Simulation summary

formula  system  method  remark  change in Griffith work of interfacial separation per solute atom (Rice-Wang, negative if embrittling), solute on the rhodium fracture surface [eV]  ΔW_sep per unit area, solute staying with the Rh slab on separation [J m-2]
N at the coincidence interface of Rh(111) with N-terminated wurtzite AlN(000-1)  one solute atom per 0.75 nm², matched at 4:3 surface cells, rotated by 30°, AlN strained by -0.1% and -0.1%  DFT (r2SCAN)  this method missed its lab check; an idealized interface, with no sites tried inside the AlN  -1.59  -0.34